Compound & Space group & System & Theory & Average DOS within approximately ±0.4 eV of the Fermi level [states/eV per atom] \\
\hline
L12 AuCu3 & Pm-3m & Pd substituting for Au, 1 in 8 & HISS & 0.196 \\